Within DFT-r2SCAN, Ru3Pd [Pm-3m, no. 221] is found to have a formation energy of 0.26 eV/atom.

Within r²SCAN+U, CoFe2F8 [C2/m, no. 12] is found to have a formation energy of -2.51 eV/atom.

As measured, SrC2 (I4/mmm) has a formation enthalpy of -18 kcal/mol (298 K). SrC2-II [C2/c, no. 15] was studied in DFT-r2SCAN, where its formation energy equals -0.14 eV/atom.

ordered V3Sb0.5P0.5 [F4132, no. 210] was studied in DFT-r2SCAN, where its formation energy equals -0.48 eV/atom.